DFT results

formula, symmetry, case, theory, result, measured
Ti₂PtNiSi₄, No. 6, under biaxial strain of -0.5% in the (001) plane, LDA, unit cell dimension a 5.277 angstrom; cell parameter along the b axis 3.601 angstrom; cell length c 5.934 angstrom; mass density 6.802 g/cc; mean nearest-neighbour distance 2.373 angstrom; minimum first-shell distance around Ni 2.255 angstrom, -
hexagonal HgO, -, -, PBE+D3(BJ), wavenumber of the lowest-lying optical phonon at the Brillouin zone centre (negative if imaginary) 37.81 cm-1, -
α-NaS, -, "(0001) biaxial strain, ε∥ = +2.4%, ε⊥ = 0", PBEsol, me* 0.37 mₑ, -
cubic GaP, -, "ε_[110] = -2%, uniaxial", r2SCAN, directional harmonic mean hole mass ⟨1/mh*⟩⁻¹ 0.240 mₑ; strain energy 4.060 meV atom⁻¹; σ_uniaxial (tensile > 0) -3.155 GPa, "unstrained GaP (cubic, F-43m): hole mass 0.6 m_e"
AuAl, No. 227, lattice fixed to that of LiAl, PBEsol, DOS within ~0.2 eV of EF 0.542 states/eV per atom; average Fermi velocity 7.467 10⁵ m/s, -
Cu2GaInO4, P-3m1, -, HSE06+D3(BJ), computed lowest direct band-gap energy E_dir 3.011 eV, -
B2 TaRu, No. 221, -, r2SCAN, formation energy -0.31 eV atom⁻¹, -
Ni₆GaSi, No. 123, -, LDA, unit cell dimension a 3.463 angstrom; cell length c 6.921 angstrom; mass density 9.002 g/cc; mean nearest-neighbour distance 2.421 angstrom; minimum first-shell distance around Ga 2.449 angstrom; longest Ga–X distance (X = first-shell neighbor) 2.484 angstrom, -
Zr₃Si₅C₈, No. 81, -, rSCAN, computed lowest direct band-gap energy E_dir 0.668 eV, -
MnTe, No. 194, under 2 GPa, vdW-DF, net magnetization 0.00 μ_B/atom, -
WMoN₂, No. 164, "[0001], [112̄0] shear strain component = +3.6%", PBEsol, DOS within ~0.2 eV of EF 0.435 states/eV per atom; average Fermi velocity 7.355 10⁵ m/s; strain energy 11.96 meV atom⁻¹; shear stress τ 10.79 GPa, -
La4HfZr2O12, R-3, +2% uniaxial strain along [11-20], PBEsol, volume per atom 13.5 Å³/atom, -